aluminum nitride (P63mc), ordered alloy with Mg substituting for 1 of 8 Al atoms, wurtzite, charge-neutral Al7MgN8 supercell, space group P3m1, (10-10)[-12-10] shear, other stress components relaxed by RPBE -> true shear stress (at 1.4% shear strain) 1.04 GPa, true shear stress (at 3.5% shear strain) 2.73 GPa, true shear stress (at 7% shear strain) 5.78 GPa, true shear stress (at 10.5% shear strain) 8.67 GPa, true shear stress (at 14% shear strain) 11.0 GPa, true shear stress (at 17.5% shear strain) 12.7 GPa
Al(CH3)2ClF(a) → Al(CH3)2F(a) + Cl(a) on the Al-terminated (110) face of Al3Ti by RPBE//rev-vdW-DF2 (remark: this method puts whole depositions too far uphill) -> reaction energy (each species adsorbed separately) 0.34 eV
the reaction cyclo[C(CH2CH3)(O)CCCHCH]* → CH3CH2C(C)(O)CHCHC* on Rh(211) by rev-vdW-DF2 (remark: not checked against measurements) -> reaction energy (each species adsorbed separately) -0.58 eV
silicon carbide (P63mc), 4H, uniaxial tensile stress along [10-10] by r²SCAN -> transverse strain (perpendicular to the load and to [-12-10], at 1% tensile strain) -0.1 %, transverse strain (perpendicular to the load and to [-12-10], at 2.5% tensile strain) -0.2 %, transverse strain (perpendicular to the load and to [-12-10], at 5% tensile strain) -0.4 %, transverse strain (perpendicular to the load and to [-12-10], at 7.5% tensile strain) -0.6 %, transverse strain (perpendicular to the load and to [-12-10], at 10% tensile strain) -0.8 %, transverse strain (perpendicular to the load and to [-12-10], at 12.5% tensile strain) -0.9 %
the gas-phase reaction Si(CH3)3(OC(CH3)(CHC(CH3)(O))) → Si(CH3)3(OC(CH3)(CHCO)) + CH3 by r2SCAN-D4//PBE0-D3(BJ) -> reaction enthalpy at 298 K 323.6 kJ/mol
ScAl (Pm-3m), interstitial F diffusion, at the top of the highest barrier on the 3D diffusion pathway, 1 Al and 2 Sc neighboring F by r²SCAN -> Bader charge of F -1.00 e, Bader volume of F 10.7 Å³
monoclinic hafnia (P21/c), F-H pair (F_O–H_i), at the O site with 3 Hf neighbors (average distance 2.08 Å), spin moment 0 μB in the 0 charge state and 1 μB in the -1 charge state by DD-r2SCAN (remark: one charge is never the lowest (negative U); from an extrapolated curve; such barriers missed their lab check, and real ones can be far lower) -> classical capture barrier from the configuration-coordinate curves (electron capture at charge 0) 0.07 eV, Marcus capture barrier (electron capture at charge 0) 0.09 eV
In-Zn-O in the amorphous phase (In:Zn at. ratio 1:1), O atom (bonded to 4 Zn; 3.41 Å from the defect) at interstitial H (charge +1; as a hydroxyl; nearest metals Zn at 2.4 Å, In at 2.5 Å, Zn at 2.6 Å, In at 2.6 Å and In at 2.7 Å) by LAK on r2SCAN geometries (remark: such values missed their lab check; a learned potential made the glass) -> quadrupole coupling C_Q of ¹⁷O 2.47 MHz
a-InGaZnO (In:Ga:Zn = 4:2:3), O atom (bonded to 2 In and 1 Ga; 3.75 Å from the defect) at interstitial H (charge -1; as a hydroxyl; nearest metals Zn at 2.3 Å, Ga at 2.5 Å, Zn at 2.6 Å, In at 2.8 Å and Zn at 2.9 Å) by HSE06 on r2SCAN geometries (remark: such values missed their lab check; a learned potential made the glass; it may ionize in a larger cell; metals trap two of the electrons, and in HSE06 such forms are almost never as stable as charge +1; includes a lasting rearrangement of the glass; the sign means little, as η is near 1) -> quadrupole coupling C_Q of ¹⁷O -4.58 MHz
substitutional C at the Si site 5.0 Å below the Ni/Si-terminated NiSi(010) surface, c > a > b cell setting by BEEF-vdW on rescaled rev-vdW-DF2 geometries (remark: the same calculation in rev-vdW-DF2 missed its lab check on pure metals) -> substitution energy (C taken from gaseous CH4 minus 2 H2, Si returned to solid Si) 4.26 eV
reaction Ti(N(CH3)2)CpN* + H* → TiCpN* + HN(CH3)2* on N/Ti-terminated TiN(100) by harmonic transition-state theory on RPBE//rev-vdW-DF2 (remark: the saddle is only one stage's, and another may be higher; DFT didn't follow the whole path) -> log10 of the forward rate constant in s⁻¹ (200 °C, per site at unit coverages) 4.6, log10 of the forward rate constant in s⁻¹ (300 °C, per site at unit coverages) 6.5, log10 of the forward rate constant in s⁻¹ (400 °C, per site at unit coverages) 7.7
(100) ScF3 at the fivefold site, reaction Sc* + F* + CH4(g) → Sc(CH3)* + HF(g) at a top Sc atom (originally bonded to 5 F), simulation cell with a 1.62 nm² cross-section parallel to the surface by ωB97M-V//r2SCAN+rVV10 (remark: not checked against measurements; a state may be metastable) -> reaction energy of the ligand's uptake 2.84 eV
wurtzite-structure GaN containing 25 at.% magnesium and 25 at.% tin relative to total cations, cell and ions relaxed to zero stress, single Ga24Mg12Sn12N48 SQS cell by r2SCAN+rVV10 (remark: not checked against measurements) -> lattice constant a 3.301 Å, lattice constant c 5.317 Å
RbHg2 (Imma), r²SCAN geometry, a < b < c setting by HSE06 + Boltzmann transport with a constant mean free path (remark: the same calculation in r2SCAN missed its lab check) -> apparent carrier density from the size of the mean Hall coefficient at 295 K 3.03 ×10²² cm⁻³, Hall mobility at 295 K per nm of mean free path 0.945 cm²/(V s)
(31-40) 180° domain wall in wurtzite GaN, IDB* model, kink interval 3½ cells, step mechanism: kink motion, biaxial strain (in the plane perpendicular to the polarization axis): +1% by GGA-PBEsol (remark: not checked against measurements) -> wall energy 334 mJ/m², barrier for the whole wall to move one step 136.1 mJ/m², change in polarization across the wall 260.1 μC/cm²
dissociation of gaseous MoBr2(CO)3 into MoBr2(CO)2 and CO by B2GP-PLYP-D3(BJ)//ωB97X-D3(BJ) (remark: not checked against measurements; a ground state's spin is unsure) -> bond dissociation energy at 0 K 1.19 eV
Si-C bond-breaking step in wet etching of low-k SiCOH (modeled by the Si(OH)2F-CH3 cluster) by HF in water, 3 extra explicit H2O, [etchant] = 1 M, associative pathway by B3LYP-D4/C-PCM (remark: this method missed its lab check) -> Gibbs energy rise at 25 °C (between the two points that set ωB97M-V's barrier) 166.6 kJ/mol
CH3CH2CHC(ads) on Al3Sc(111) with Al/Sc termination by rev-vdW-DF2 (remark: this method missed its lab check) -> formation energy (against CH4(g) and H2(g)) 3.24 eV
reaction HCl* → Cl* + H* on Si-terminated C54-TiSi2(111) precovered with 7.3 Cl per nm², 1.36 nm² of surface per periodic cell by rev-vdW-DF2 (remark: this method missed its lab check on clean surfaces' barriers; the layer has a lower arrangement that the search missed; the surface itself rearranges; counts from the reactant's rearranged layer; the top may be too high, as its layer is in a higher form than the reactant's; may include a further rebuilding of the surface) -> energy of the transition state relative to the gas-phase reactant 0.02 eV, energy of the transition state less that on the clean surface, both relative to the gas 0.16 eV
the gas-phase ion-pair formation e⁻ + OsO2Cl2 → OsOCl2⁺ + O⁻ + e⁻ by PBE0-D3(BJ)//ωB97X-D3(BJ) (remark: not checked against measurements) -> thermochemical threshold energy at 0 K 12.37 eV
low quartz (silica), N on the O site, charge state 0, total spin 1/2, approximate point group C1 by HSE -> net spin on all the N atoms 0.88 electrons, net spin on all the O atoms 0.10 electrons, net spin on all the Si atoms 0.02 electrons
Mo(CO)6 adsorbate on the Si termination of hexagonal MoSi2(10-11) by optB88-vdW//rev-vdW-DF2 (remark: the same calculation in rev-vdW-DF2 missed its lab check on binding energies) -> harmonic free energy of adsorption at 10 Pa (200 °C) 0.71 eV, harmonic free energy of adsorption at 10 Pa (300 °C) 0.95 eV, harmonic free energy of adsorption at 10 Pa (400 °C) 1.20 eV
(2×1) Si(100) with F on every dimer atom, one each, etch step (*Ge)2SiF2 + HF(g) → (*Ge)SiF3 + *GeH (HF breaking the Si-Ge back bond; once the site has reacted with 1 F2; Ge in place of two of the site's Si neighbours), simulation cell with a 1.18 nm² cross-section parallel to the surface by RPBE//r2SCAN+rVV10 (remark: not checked against measurements) -> adsorption energy before reaction (negative if bound) 0.07 eV, reaction energy (from the separated reactants to the product) -0.61 eV
the gas-phase dissociative electron attachment e⁻ + SeMe(iPr) → SeMe + iPr⁻ by CCSD(T)//ωB97X-D3(BJ) (remark: not checked against measurements) -> thermochemical threshold energy at 0 K 2.79 eV